Simulation summary

[DFT (r2SCAN)] Cd4Se3Te (space group P3m1), -3% [0001] uniaxial strain: mean ε_trans = 0.968 %